Calculated properties

crystal; space group; system; method; association energy for Lu_Hf¹⁻ + Sc_Hf¹⁻ → (Lu_Hf-Sc_Hf)²⁻ (positive if bound) [eV]
monoclinic hafnium oxide; #14; lutetium–scandium complex (Lu_Hf–Sc_Hf); DFT (r2SCAN); -0.17